r2SCAN+rVV10 predicts that a free-standing (110) film of 8 cation layers cut from polar orthorhombic (Pca21) Hf0.5Zr0.5O2 (polar axis c, Hf and Zr in alternate planes, at +1.5% biaxial strain, bare) (remark: this method missed its lab check) has a change from the bulk in the spacing between cation layers 1 and 2 (counted from the surface, mean of both faces) of -19.2 %, a change from the bulk in the spacing between cation layers 2 and 3 (counted from the surface, mean of both faces) of 8.8 %, a change from the bulk in the spacing between cation layers 3 and 4 (counted from the surface, mean of both faces) of -6.6 % and a change from the bulk in the spacing between cation layers 4 and 5 (counted from the surface, mean of both faces) of 4.0 %.

r2SCAN+rVV10 predicts that an unsupported 7-cation-layer ZrO2 (110) slab cleaved from the tetragonal P42/nmc phase (indexed on a 3.6 × 3.6 × 5.2 Å cell, bare) (remark: this method missed its lab check; it may have no barrier to the lower form; only metastable) has a change from the bulk in the spacing between cation layers 1 and 2 (counted from the surface, mean of both faces) of 2.7 %, a change from the bulk in the spacing between cation layers 2 and 3 (counted from the surface, mean of both faces) of 1.2 % and a change from the bulk in the spacing between cation layers 3 and 4 (counted from the surface, mean of both faces) of 0.6 %.

r2SCAN+rVV10 predicts that a substrate-free HfO2 film with a thickness of 6 cation layers, cut parallel to the (011) plane of the polar Pca21 crystal (polar axis c, with 3 H2O taken up on each face and 1 × (H⁺ taken off on the positive face and H⁺ added on the negative face) per 37 Å² cell) (remark: not checked against measurements) has a change from the bulk in the spacing between cation layers 1 and 2 (counted from the polarization's positive face) of -6.2 %, a change from the bulk in the spacing between cation layers 2 and 3 (counted from the polarization's positive face) of 3.1 %, a change from the bulk in the spacing between cation layers 3 and 4 (counted from the polarization's positive face) of -1.1 %, a change from the bulk in the spacing between cation layers 4 and 5 (counted from the polarization's positive face) of 1.6 % and a change from the bulk in the spacing between cation layers 5 and 6 (counted from the polarization's positive face) of -4.5 %.

r2SCAN+rVV10 predicts that a free-standing rutile (P42/mnm) TiO2(001) slab with 10 cation layers (2×2 cell, with 2 H2O taken up on each face per 84 Å² cell) (remark: not checked against measurements) has a change from the bulk in the spacing between cation layers 1 and 2 (counted from the surface, mean of both faces) of -17.3 %, a change from the bulk in the spacing between cation layers 2 and 3 (counted from the surface, mean of both faces) of 14.9 %, a change from the bulk in the spacing between cation layers 3 and 4 (counted from the surface, mean of both faces) of -9.8 %, a change from the bulk in the spacing between cation layers 4 and 5 (counted from the surface, mean of both faces) of 9.4 % and a change from the bulk in the spacing between cation layers 5 and 6 (counted from the surface, mean of both faces) of -8.2 %.